{"compound": "tetragonal ordered Zr0.5Ti0.5CoBi", "space_group": "P-4m2", "system": "keeping the ZrTiCo2Sb2 lattice", "method": "BLYP", "lowest optical phonon at the zone centre (negative if imaginary) [cm⁻¹]": 68.80}